formula; symmetry; functional; lowest optical vibration at Γ [cm⁻¹]; highest vibration at Γ, with the longitudinal shift [cm⁻¹]; largest principal static permittivity
BeGaAsTe; P3m1; r2SCAN+rVV10; 50; 550; 10.6